DFT results

| Crystal | Functional | Remark | Result |
|---|---|---|---|
| Sb3W on amorphous ZrO2 | r2SCAN with HSE06 band edges | a learned potential made the glass; doubtful | hole barrier height 3.267 eV |
| Sb3Al on amorphous Al2O3 | r2SCAN with HSE06 band edges | a learned potential made the glass; doubtful | hole barrier height 4.065 eV |
| crystalline Al3Ag on amorphous ZrO2 | r2SCAN with HSE06 band edges | a learned potential made the glass; doubtful | hole barrier height 4.253 eV |
| a-SiO2/Os3Pt interface | r2SCAN with HSE06 band edges | a learned potential made the glass; doubtful | hole barrier height 4.489 eV |
| a-HfO2/crystalline Mo interface, interfacial oxygen 2 nm⁻² | r2SCAN with HSE06 band edges | a learned potential made the glass; doubtful | hole barrier height 3.744 eV |
| a-HfO2/MoZn interface | r2SCAN with HSE06 band edges | a learned potential made the glass; doubtful | hole barrier height 4.004 eV |
| PdCoO2(01-15)/Bi2Se3(0001) contact | r2SCAN+rVV10 with HSE06 band edges | this method failed a lab check: a barrier's change between two metals on one substrate | hole barrier height 0.68 eV |
| a-ZrO2/Re3Nb interface | r2SCAN with HSE06 band edges | a learned potential made the glass; doubtful | hole barrier height 3.905 eV |
| Co3Mo on amorphous ZrO2 | r2SCAN with HSE06 band edges | a learned potential made the glass; doubtful | hole barrier height 3.616 eV |
| a-In0.6Ti0.4O1.7 in contact with GaN | r2SCAN with hybrid band edges | a learned potential made the glass | valence band offset ΔEv (positive if lower in In0.6Ti0.4O1.7) 1.047 eV |
| a-Al2O3/crystalline TaWC2 interface, interfacial oxygen 7 nm⁻² | r2SCAN with HSE06 band edges | a learned potential made the glass; doubtful | hole barrier height 3.914 eV |
| a-HfSiO4/crystalline WZr interface | r2SCAN with HSE06 band edges | a learned potential made the glass; doubtful | hole barrier height 4.775 eV |